Simulation summary

crystal & space group & system & functional & result \\
\hline
hexagonal NaGeSb(10$\bar{1}$0) & P6$_3$mc, no. 186 & thickness t = 7.0 Å & HSE06 hybrid DFT & theoretical E$_{gap}$ 0.73 eV \\
cubic YK$_2$O$_6$I(110) & Fm$\bar{3}$m, no. 225 & thickness t = 11.6 Å & r2SCAN meta-GGA & IP 5.75 eV \\